Calculated properties

Calculations on the F adatom on the (100) surface of TiN (space group Fm-3m) (unreconstructed, with the step along [010], on the vicinal (501) surface with terraces 10.5 Å wide, one F per 8.4 Å of step, with F at the step, bonded to 1 Ti of the step's edge and 1 Ti of the step's foot) with PBEsol yield a height above the unrelaxed step edge of -0.02 Å, an offset from the unrelaxed step edge towards the lower terrace of 1.89 Å and a shortest F-Ti distance of 2.04 Å.